Compound	System	Method	Remark	Shortest bond from adsorbate Ir to surface Ir [Å]	Nearest surface Ir distance from adsorbate C [Å]	d_max(C-C) within the adsorbate [Å]	max. Ir-C bond length (adsorbate) [Å]	max. C-O bond length (adsorbate) [Å]
IrCp(CO)2 adsorbed on Ir(111) precovered with 3.7 NH per nm²	lateral cell area: 1.61 nm²	rev-vdW-DF2	an adsorbate's ring lies on the surface, and has nearly left its metal; the layer has a lower arrangement that the search missed; the search may have missed a lower arrangement of the layer	2.58	1.97	1.52	2.14	1.19